crystal; case; functional; remark; result
hydroxylated α-Al2O3(0001), with 15.3 bridging OH per nm²; "reaction O-H* + O-SiH3* → (O)2SiH2* + H2 (later ligand exchange; following O-H* + SiH3(NiPr2) → O-SiH3* + HNiPr2; the grafted Si is bonded to one O of the surface), 1.37 nm² cell"; r²SCAN+rVV10; -; "net Bader charge of the reacting O atom at the saddle point -1.57 e; net Bader charge of the reacting Si atom at the saddle point 3.05 e"
aminated monoclinic HfO₂ (001), bearing 3.8 bridging NH₂ per nm² and 3.8 bridging OH per nm²; etch step *Hf + *OH + HI(g) → *Hf-I + H2O(g) (HI turning OH into H2O), surface unit cell of 1.06 nm²; r²SCAN+rVV10; the surface is metastable, as it has a lower form; "Bader charge of the reacting O at the TS -1.30 e; Bader charge of the reacting I at the TS -0.41 e; Bader charge of the reacting H at the TS 0.29 e"
α-quartz SiO2(0001) with 9.7 F per nm²; etch step (*O)2SiF2 + CF4(g) → (*O)SiF3 + *OCF3 (CF4 breaking the Si-O back bond), 1.44 nm² cell; r²SCAN+rVV10; charges from the smooth valence density; "net Bader charge on the O atom involved in the reaction at the transition state -1.53 e; net Bader charge on the Si atom involved in the reaction at the transition state 3.29 e; net Bader charge on the C atom involved in the reaction at the transition state 2.61 e; net Bader charge on the F atom involved in the reaction at the transition state -0.84 e"